r2SCAN+rVV10 predicts that C14H14Mn2N2O16P2 (P-1) has an average partial charge on nitrogen by Bader partitioning of -1.38 e, an average partial charge on hydrogen by Bader partitioning of 0.36 e, an average partial charge on manganese by Bader partitioning of 1.60 e, an average partial charge on carbon by Bader partitioning of 0.65 e, an average partial charge on phosphorus by Bader partitioning of 3.88 e and an average partial charge on oxygen by Bader partitioning of -1.39 e.
r2SCAN+U+rVV10 gives Cu5RuBr12 (C2/m) an average partial charge on copper by Bader partitioning of 0.76 e, an average partial charge on ruthenium by Bader partitioning of 0.92 e and an average partial charge on bromine by Bader partitioning of -0.39 e.